Computed values

reaction Al(N(CH3)2)(Cp)* → Al(Cp)* + N(CH3)2* on Al-terminated Al3Ti(110) | rev-vdW-DF2 (remark: this method puts whole depositions too far uphill) | Δ_rE for separately adsorbed species: 0.23 eV